GGA-PBE gives H–Si–NH–Si(O)–OCH3 dimers at −1% strain a strain and steric energy of 0.76 eV per dimer and an ionisation energy of 3.92 eV.

Our DFT code (PBEsol) predicts that Si: the Si(001) surface with 1 Ge and 3 O added, and 1 Si removed, structure 1dbbbe has an E − E_initial of 0.27 eV.

r²SCAN predicts that Li₂BaPd₂(112) (I4/mmm) has a work function φ of 3.2 eV.

GGA-PBE gives NbPt₂(112) (Immm) an E_surf of 2.2 J m-2.

RPBE gives Pt₃Sn on Re(0001) at 180 °C and +1.5% strain a lowest energy of exchange with the subsurface layer of 0.64 eV.

VASP (PBEsol) predicts that InP with 1.5×10¹⁴ cm⁻³ Zn at +0.6% strain (remark: the next with an even envelope) has a next-level splitting of 24.3 meV.

Our DFT code (r2SCAN) predicts that Be-doped GaSe (10^17.5 cm⁻³) grown at 900 °C with an anion share of 0 (remark: in holes, at the solubility limit) has a log10 of the doping limit in cm⁻³ of 17.18.

r²SCAN predicts that zirconium pyroarsenate (P2₁) has a r2SCAN high-frequency relative permittivity of 2.92.

VASP (PBE-D3) gives SiGeO₄ with the STF topology at 345 K and 6 bar (adsorptive: pure Cl₂) a heat released on adsorption of 33.9 kJ mol⁻¹, an activation barrier for intracrystalline diffusion of 1.79 RT and a log10 of the Henry coefficient in mmol g⁻¹ bar⁻¹ of 1.29.

RPBE predicts that Th₂Rh₂Pb(201) (P4/mbm) (remark: on (201), nearest to Rh and Th) has a dissociative adsorption barrier of gas-phase N₂ (RPBE) of 1.02 eV and an ETS for N₂ dissociation in RPBE of 1.02 eV.

a learned potential, which relaxed it where DFT didn't gives KLaPt2 (Pmmn) a relaxed volume (MLIP only) of 26.60 Å3/atom, a formation energy (MLIP relaxation, no DFT) of -0.529 eV/atom and a MLIP hull distance at the MLIP-optimized geometry of 272 meV atom⁻¹.

Our DFT code (r2SCAN) predicts that P-doped ZnTe (10^19.1 cm⁻³) grown at 1000 °C with an anion share of 0.2 has a decimal logarithm of the hole number density per cubic centimetre of 19.10, an acceptor ionization energy EA of 0.0447 eV and a dopant supersaturation of -0.744 eV.

VASP (PBEsol with hybrid band edges) predicts that a solid solution of 45 mol% GaP in GaAs, Mg-doped at a level of 10^18.2 cm⁻³, after growth at 850 °C with anion share 0.5 has a decimal logarithm of the hole number density per cubic centimetre of 18.12, a log₁₀ of the concentration of compensating charges in cm⁻³ of 15.66, a log10 of the solubility limit in cm⁻³ of 18.37 and a dopant supersaturation of -0.0737 eV.

HSE predicts that ilmenite magnesium metastannate has a calculated direct band gap of 4.73 eV.

r2SCAN+rVV10 gives monoclinic Li3InCl6 (C2/m) a cell volume per atom of 21 Å3/atom.

r2SCAN+rVV10 gives the (111) surface of MoH2 (Fm-3m) a work function φ of 4.5 eV.

r2SCAN+rVV10 gives C11b Ti₂Pd(001) a work function φ of 4.2 eV.

r²SCAN gives the (0001) surface of BaLaCu4 (P6/mmm) a work function φ of 2.0 eV.

r²SCAN predicts that La₃InC (Pm3̄m) has a crystallographic density Dx of 6.23 g/cm3, a decomposition energy (negative if stable) of 5 meV atom⁻¹, a cohesive energy Ec of 4.82 eV/atom and a density of states at the Fermi energy of 0.55 per eV per atom.

r²SCAN gives HfO2: monoclinic HfO2 with 1 Si added, and 1 Hf and 2 O removed, in charge state +2, structure 55811d an E − E_initial of -0.30 eV.

r²SCAN predicts that TlAlSiS₄ (P2) has a calculated direct band gap of 2.42 eV.

Our DFT code (r2SCAN) gives beryllium-doped GaAs with a dopant concentration of 10^19.3 cm⁻³, annealed at 475 °C after growth at 1000 °C, an anion share of 0.5 and a hydrogen partial pressure of 10^−1 bar a decimal logarithm of the hole number density per cubic centimetre of 19.30, a log₁₀ of the concentration of compensating charges in cm⁻³ of 14, a log10 of the solubility limit in cm⁻³ of 20.77 and a dopant supersaturation of -0.866 eV.

vdW-DF-cx gives TlLaOF₂ (R3̄m) a ΔHf of -3.0 eV/atom.

r²SCAN gives NpPd₂Si₂ (I4/mmm) a largest site-resolved magnetic moment of 3.72 μB, a magnetisation μ0M of 0.00 T, an absolute spin polarisation at the Fermi level of 0.0 % and a magnetic energy difference ΔE = E_other − EFM (lowest-energy other order) of -27 meV per magnetic atom.

r²SCAN predicts that Tb₂TiN₂S₂ (I4/mmm) has an area-averaged γ of the equilibrium crystal shape (ECS) of 0.65 J m-2, a surface area fraction of the dominant form on the equilibrium crystal shape of 58 %, a flatness of the Wulff construction of 2.62, a Wulff shape elongation of 1, a Wadell sphericity of the Wulff polyhedron of 0.75 and an E_f of a 5 nm nanoparticle of -1.981 eV/atom.

r2SCAN+rVV10 predicts that LiTh4Sb2Te3 (P-3m1) has a calculated energy band gap of 0.0 eV.

r2SCAN, against HSE06's band edges gives Hᵢ in α-zinc thioaluminate a donor level of interstitial hydrogen below the conduction-band minimum of 1.13 eV, an acceptor transition level relative to the valence band maximum of 2.30 eV and a distance of the deepest charge transition level from the closer band edge of 1.13 eV.

VASP (PBE, half hole) gives the strained HO-Si(O)-S-Si(O)(O)-NH₂ dimer (ε = +0.5%) a ΔEB(O 1s) of -0.61 eV and a Si 2p core-level shift of the right atom of 2.81 eV.

r²SCAN gives HfCo₂Ge₂ (I4/mmm) a cell volume per atom of 14 Å3/atom.

HSE gives CdI (I4/mmm) a calculated energy band gap of 0.5 eV.

rev-vdW-DF2 predicts that K₂Tl₂OBr₂(105) (I4/mmm) (remark: perhaps lowered by a distortion) has an E_surf of 0.2 J m-2.

r²SCAN predicts that CdTaF7 (Imma) has a net magnetic moment μ of 0.0 μB per atom.